Calculated properties

Calculations on gaseous CBr2⁺ (doublet, cation of: dibromomethylene) with ωB97X-D3(BJ) yield a zero-point energy correction of 0.117 eV. Calculations on gaseous SiF3(acac)⁺ (doublet, rearranged, cation of: (acetylacetonato)trifluorosilane) with ωB97X-D3(BJ) yield a zero-point energy correction of 3.316 eV. With ωB97X-D3(BJ), we obtain for gaseous ZrCp(NH2)3⁻ (doublet, anion of: triamido(cyclopentadienyl)zirconium) (remark: more diffuse functions might bind the anion more; the ion is at best metastable) a zero-point energy correction of 4.221 eV. With ωB97X-D3(BJ), we obtain for gaseous Fe(PF3)3⁺ (quartet, cation of: tris(trifluorophosphine)iron) a zero-point energy correction of 0.869 eV. Calculations on gaseous GeF3(OH)⁺ (doublet, cation of: trifluoro(hydroxy)germane) with ωB97X-D3(BJ) yield a zero-point energy correction of 0.516 eV, a lowest harmonic vibrational wavenumber of 89 cm⁻¹ and a largest harmonic wavenumber of 3525 cm⁻¹. Calculations on gaseous PCl⁺ (doublet, cation of: phosphorus monochloride) with ωB97X-D3(BJ) yield a zero-point energy correction of 0.045 eV and a harmonic vibrational wavenumber of 723 cm⁻¹. With ωB97X-D3(BJ), we obtain for gaseous ZrCl3(Me-amd)⁻ (doublet, anion of: trichloro(N,N'-dimethylacetamidinato)zirconium) a zero-point energy correction of 3.662 eV. Calculations on gaseous AsO(OH) (name: hydroxooxoarsenic) with ωB97X-D3(BJ) yield a zero-point energy correction of 0.457 eV.